formula	space group	case	theory	remark	result
ZnPbO3	R3c	on the lattice of ZnMoO3	PBEsol	-	average nearest-neighbor distance 1.964 angstrom; average Pb-site bond length (6 nearest neighbors) 2.140 angstrom
Nb-Ni-Mo compound NbNiMo4	Cmmm, No. 65	lattice parameters set to NbWMo4 values	r2SCAN	-	average nearest-neighbor distance 2.708 angstrom; average Ni-site bond length (8 nearest neighbors) 2.785 angstrom
VFePdNi	P2/m	on the lattice of MnFePdNi	PBEsol	-	average nearest-neighbor distance 2.587 angstrom; average V-site bond length (12 nearest neighbors) 2.607 angstrom
Fe-Co-Ni compound Fe3Co2Ni7	C2, No. 5	+2% biaxial strain parallel to (001), zero out-of-plane strain	PBEsol	-	average nearest-neighbor distance 2.467 angstrom; d_min(Ni–first shell) 2.470 angstrom; first-shell Ni bond distance (max.) 2.528 angstrom
HfSTe	Aem2	+4.5% shear strain between [001] and [010]	r²SCAN+D3(BJ)	-	average nearest-neighbor distance 2.635 angstrom; d_min(Hf–first shell) 2.523 angstrom; first-shell Hf bond distance (max.) 2.553 angstrom
La6Al2NO	Fm-3m, No. 225	-3% biaxial strain parallel to (110), zero out-of-plane strain	r2SCAN	-	average nearest-neighbor distance 2.665 angstrom; d_min(O–first shell) 2.468 angstrom; first-shell O bond distance (max.) 2.511 angstrom
ScSnIO6	P312, No. 149	-	r2SCAN	doubtful: two programs disagree under PBEsol	average nearest-neighbor distance 2.100 angstrom
lanthanum scandium gallium oxide La2ScGaO6	C2/m, No. 12	lattice parameters set to La2ScAlO6 values	HSE06	-	average nearest-neighbor distance 2.043 angstrom; average Ga-site bond length (6 nearest neighbors) 1.960 angstrom